First-principles data

With PBEsol, we obtain for the band of the O-H stretch of OH bonded to Hf (the highest in wavenumber of 3 such; one mode per cell) at the reacting site before the step Hf-O-H* + SiMe3(NMe2) → Hf-O-SiMe3* + HNMe2 (earlier: HfCl4 binds at O-H and loses Cl as HCl, then H2O replaces the grafted group's Cl with OH, releasing HCl (three times)) on low-cristobalite SiO2(101) (single-silanol coverage: 4.9 nm⁻²) (1.6 nm² surface cell) (remark: such values missed their lab check in r2SCAN+rVV10) a harmonic wavenumber of 3828 cm^-1.